First-principles data

According to r2SCAN+rVV10, Mo(CO)6 adsorbed on a full inhibitor layer of butylamine (bound by BuNH2 → C4H11N*; 1.7 per nm²), less one molecule per cell, on a-Si3N4 with 4.3 NH2/nm² and 4.3 NH/nm² (simulation cell cross-section 1.16 nm²) (remark: one patch of a glass that a learned potential made; the slab has a lower form) has a d_min(O_molecule–H_surface) of 2.18 Å, a height of the precursor's Mo relative to the undisturbed layer's topmost non-H atom of -0.1 Å and a net Bader charge of the adsorbed molecule of -0.04 e.

According to r2SCAN+rVV10, benzoic acid adsorbed on methyl-terminated amorphous SiO2 with residual OH (2.8 Si-CH3 and 1.4 OH per nm²), a model of SiOCH (simulation cell cross-section 1.45 nm²) (remark: one patch of a glass that a learned potential made; the slab may have a lower form) has a d_min(O_molecule–H_surface) of 1.73 Å, a d_min(H_molecule–O_surface) of 1.95 Å and a net Bader charge of the adsorbed molecule of 0.02 e.

According to r2SCAN+rVV10, tricarbonyl(trimethylenemethane)ruthenium adsorbed on a full inhibitor layer of acetic acid (bound by AcOH + OH* → C2H3O2* + H2O; 3.9 per nm²), less one molecule per cell, on a-Ta2O5 (4.7 OH/nm²) (simulation cell cross-section 1.27 nm²) (remark: one patch of a glass that a learned potential made; the slab has a lower form) has a d_min(O_molecule–H_surface) of 2.24 Å, a height of the precursor's Ru relative to the undisturbed layer's topmost non-H atom of -1.4 Å and a net Bader charge of the adsorbed molecule of 0.01 e.